formula; symmetry; method; remark; energy of mixing from CoNiAl5 and CoAgAl5 in the R3m structure [meV/atom]
Al15AgNi2Co3; Cm; r2SCAN; doubtful: it includes the strain energy of another functional's geometry; 14.13